Simulation summary

Sm4N2S3 in C2/m; r²SCAN with spin–orbit coupling; intrinsic electrical conductivity divided by the relaxation time at 900 K: 0.00053 ×10¹⁸ per Ω m s
WMoS4 in Cmm2; HSE06 with spin–orbit coupling; intrinsic electrical conductivity divided by the relaxation time at 900 K: 0.00087 ×10¹⁸ per Ω m s